Simulation summary

We ran transition-state theory with Eckart tunneling on ωB97M-V//ωB97X-D3(BJ) on the gas-phase reaction MoOF4 + Si(NH2)(OSiH3)3 → Mo(NHSi(OSiH3)3)(OH)F4 (second reactant: a molecular model of an amino group on oxide; surface modeled: silicon oxynitride) (remark: not checked against measurements) and found that its log10 of the rate constant in cm³ molecule⁻¹ s⁻¹ (100 °C, high-pressure limit) is -35.8, its log10 of the rate constant in cm³ molecule⁻¹ s⁻¹ (200 °C, high-pressure limit) is -31.9, its log10 of the rate constant in cm³ molecule⁻¹ s⁻¹ (300 °C, high-pressure limit) is -29.3 and its log10 of the rate constant in cm³ molecule⁻¹ s⁻¹ (400 °C, high-pressure limit) is -27.4.

We ran HSE06 on r²SCAN geometries on an O atom (bonded to 3 In and 1 Zn; 3.70 Å from the defect) at an O vacancy (charge +2; the missing O was bonded to 1 In and 3 Zn; nearest metals Zn at 2.0 Å, Zn at 2.3 Å, In at 2.6 Å, Zn at 2.7 Å and Zn at 3.3 Å) in amorphous In-Zn-O with In:Zn = 1:3 (remark: such values missed their lab check; a learned potential made the glass) and found that its quadrupole coupling C_Q of ¹⁷O is 2.71 MHz.

When the band of the antisymmetric C-H stretch of CH3 bonded to Si (6 modes per cell) at the reacting site after the step Ge-H* + SiMe3(NMe2) → Ge-SiMe3* + HNMe2 on Ge(100)-(2×1):H with one H bonded to each Ge of every dimer (lateral cell size 1.3 nm²) is calculated with PBEsol (remark: not checked against measurements; the product may have lower forms), the infrared intensity (per cell, field normal to the surface) is 6.1 km/mol.

We ran BEEF-vdW on rescaled rev-vdW-DF2 geometries on tantalum replacing one host atom in the outermost plane of the molybdenum (110) surface (remark: the same calculation in rev-vdW-DF2 missed its lab check on pure metals; run without spin, though it may be magnetic) and found that its substitution energy (Ta taken from solid Ta, Mo returned to solid Mo) is -0.48 eV and its segregation energy (from the like site 4.4 Å deep, negative if this site is favored) is 0.06 eV.

When the etch step (*Si)2(*SiH)SiH + H2O2(g) → (*Si)2SiH(OH) + *SiH(OH) (H2O2 breaking the Si-Si dimer bond) on H-terminated Si(100)-(2×1), one H per dimer atom (lateral cell area of 1.18 nm²) is calculated with HSE06-D3(BJ)//r²SCAN+rVV10 (remark: r2SCAN+rVV10 missed its lab check on barriers; a higher saddle may lie on the way; a lower path may exist; other bonds change too; the etchant has already bound at the start; the saddle covers only part of the step; the saddle may be that of another motion), the reverse barrier is 5.99 eV.

We ran RPBE//rev-vdW-DF2 on O-precovered Ru(0001) (9.8 O per nm²) with adsorbed O2 (simulation cell of 1.02 nm² in the surface plane) (remark: the same calculation in rev-vdW-DF2 missed its lab check on clean surfaces) and found that its adsorption energy (negative if bound) is -0.43 eV.

When cleavage of chlorine from surface-bound SiClI, with SiI and Cl both staying adsorbed, on NiSi2(111) terminated by silicon is calculated with harmonic transition-state theory on rev-vdW-DF2 (remark: this method missed its lab check on barriers), the log10 of the forward rate constant in s⁻¹ (200 °C) is 10.4, the log10 of the forward rate constant in s⁻¹ (300 °C) is 10.8, the log10 of the forward rate constant in s⁻¹ (400 °C) is 11.0 and the log10 of the backward rate constant in s⁻¹ (300 °C, per site at unit coverages) is 7.4.

We ran r²SCAN+rVV10 on a proton bound to O at the 180° domain wall on (11-20) in R3c LiNbO3 (wall of Y type, charge +1, defect at (0.25, 0.625, 0.875) in the non-polar parent phase's rhombohedral cell, coverage of one defect per 82 Å² of wall) (remark: not checked against measurements) and found that its barrier for the same area of wall without the defect is 0.212 eV.

When the gas-phase dissociative electron attachment e⁻ + InH(NH3) → In(NH3) + H⁻ is calculated with ωB97M-V//ωB97X-D3(BJ) (remark: not checked against measurements), the thermochemical threshold energy at 0 K is 1.84 eV.

When an ordered monolayer of the alkyne C20H38 (R-C≡CH → RCC* + ½ H2, R = octadecyl) on W(110) (clean surface) (grafting density 4.04 molecules/nm², 2 per simulation cell) is calculated with BEEF-vdW on rev-vdW-DF2 geometries (remark: this kind of calculation missed its lab check; such changes were mostly too negative), the change in work function on coating is -1.02 eV.

When Al(C2H5)3Br* → Al(C2H5)2Br* + C2H5* on Al/Sc-terminated Al3Sc(111) is calculated with rev-vdW-DF2 (remark: this method puts whole depositions too far uphill), the reaction energy (each species adsorbed separately) is -0.64 eV.

We ran DLPNO-CCSD(T)/CBS//B3LYP-D4 plus ωB97M-V/SMD solvation on the aqueous cleavage of the Si-Cl bond of Si(SiH3)3-Cl (a cluster model of silicon after a halogen's etch) by HF (3 further explicit waters, etchant at 1 mol/L, associative path) (remark: this method missed its lab check; no saddle was found, so a constrained structure stands in for it) and found that its Gibbs energy of the second transition state relative to the separated reactants (Si-Cl breaks, 25 °C) is 74.3 kJ/mol.

We ran rev-vdW-DF2//r²SCAN+rVV10 on the reaction Si-H* + MoO2Cl2 → Si-MoO2Cl* + HCl on hydrogen-terminated 4H-SiC(0001) surface with one H bonded to each topmost Si (lateral cell area: 0.98 nm²) (remark: r2SCAN+rVV10 missed its lab check on barriers; a lower path may exist; on the hexagonally stacked one of this polytype's two terraces) and found that its activation barrier (from the adsorbed state) is 2.57 eV and its transition-state energy (relative to the separated reactants) is 2.30 eV.

When a single Ti adatom on suspended graphene containing a divacancy with its 4 edge atoms alternately replaced by N and O (initial adsorption site, periodic layer of 70 atoms per supercell) is calculated with r²SCAN+rVV10, the work function (on the atom's side) is 3.69 eV.

When the gas-phase reaction Hf(CH3)2Cp2 + cyclo[NHSiH2NHSiH2] → Hf(cyclo[NSiH2NHSiH2])(CH3)Cp2 + CH4 (second reactant: a molecular model of a silazane ring of two Si; surface modeled: silicon nitride) is calculated with ωB97X-D3(BJ), the Hf-C distance (reacting bond in the first reactant) is 2.25 Å, the Hf-C Mayer bond order (reacting bond in the first reactant) is 1.07 and the Hirshfeld charge on the Hf in the first reactant is 0.53 e.

We ran r²SCAN ΔSCF on zirconium on the hafnium site adjacent to the hydrogen interstitial (Zr(Hf)–H(i)) in baddeleyite-type hafnium oxide (charge +1, atom: Zr with 7 O at 2.04 to 2.30 Å, part of the defect) (remark: such values missed their lab check, which had only other elements; less sure, as charge may have moved towards the hole) and found that its core-level Zr 3d binding-energy shift (relative to Zr on Hf's site at charge 0) is 0.34 eV and its final-state (screening) part of the Zr 3d shift (relative to Zr on Hf's site at charge 0) is 0.00 eV.

When the reaction Si-O + HCl → Si-Cl + H-O of one molecule with one Si-O bond in phosphorus-doped oxide (PSG) with 1 P per 8 Si (Si32P4O74 cell) (for one representative 1.62 Å Si–O bond, attacked Si coordinated by 4 O, leaving O by 2 Si, Si–O–Si angle 141°) is calculated with r²SCAN+rVV10 (remark: barely checked against measurements; the glass is a bond-switching model; other bonds change too; probably about 0.2 eV too low, to judge by coupled cluster on molecules; the highest of 2 saddles), the transition-state energy (relative to the free gas and the empty glass) is 1.54 eV and the activation barrier (from the molecule's lowest state beside the bond) is 1.46 eV.

When wurtzite GaN with Sc on 33.3% of the cation sites ((0001) film at +1% biaxial strain, one quasi-random Ga32Sc16N48 cell, single domain) is calculated with PBEsol (remark: not checked against measurements), the piezoelectric constant e33 is 2.08 C/m², the piezoelectric constant e31 is -0.50 C/m², the piezoelectric constant e15 is -0.20 C/m² and the piezoelectric constant e31,f of a clamped film is -1.72 C/m².

When hydrogen interstitial defect in amorphous In-Ga-Zn oxide of metal composition In:Ga:Zn = 2:2:1 (EF at CBM, ½H2 as reference state, 168-atom structure no. 4) is calculated with DD-PBE0 (remark: a learned potential made the glass; the activation energy is too high, to judge by measurements), the lowest formation energy plus long-range migration barrier (charge +1) is 0.86 eV.

We ran RPBE on Al self-diffusion along the coincidence interface of Al(111) with N-terminated TiN(111) (matched at 13:12 surface cells, rotated by 16.1°, TiN strained by -1.7% and -1.7%) (remark: the same calculation in r2SCAN missed its lab check; an idealized interface; the clean interface may be only metastable; may depend on the cell's width) and found that its formation energy of the Al self-interstitial is 2.06 eV.

When an In atom (with a share of the trapped electrons; neighbours O at 2.18, 2.19, 2.21, 2.24 and 2.40 Å; nearest metal In at 2.81 Å; 5.38 Å from the defect) at interstitial H (charge -1; as a hydroxyl; nearest metals Zn at 2.2 Å, Zn at 2.3 Å, Ga at 2.4 Å, In at 2.7 Å and In at 3.0 Å) in amorphous InGaZnO4 is calculated with LAK ΔSCF on r²SCAN geometries (remark: not checked against measurements; a learned potential made the glass; it may ionize in a larger cell; metals trap two of the electrons, and in HSE06 such forms are almost never as stable as charge +1; includes a lasting rearrangement of the glass; without the cell's charged background, about 0.2 eV higher per unit of positive charge), the core-level In 3d binding-energy shift (relative to its element's mean in the defect-free film) is -0.56 eV.

When the gas-phase DI channel e⁻ + C2H5I → 2e⁻ + CH3CHI⁺ + H (parent molecule: iodoethane) is calculated with B2GP-PLYP-D3(BJ)//ωB97X-D3(BJ) (remark: this method's mean absolute error is over its lab check's limit), the thermochemical threshold energy at 0 K is 11.68 eV.

We ran PBEsol on ZrO2:Ti (Pca2₁, Ti on 25% of cation sites) (0 GPa, one Zr24Ti8O64 quasirandom supercell, spatially uniform +P to −P switching, cross-plane oxygen motion through Pbcm) (remark: the same calculation in r2SCAN+rVV10 missed its lab check; real films switch at far lower fields) and found that its intrinsic coercive field from the path's steepest slope (forward) is 11.5 MV/cm and its intrinsic coercive field from the path's steepest slope (backward) is 11.8 MV/cm.

We ran rev-vdW-DF2 on CCHCHCC* → CHCHCC* + C* on Al/Rh-terminated RhAl(110) (remark: this method missed its lab check; the barrier may be too low, as DFT didn't follow the whole path) and found that its activation barrier from the adsorbed reactant is 2.02 eV.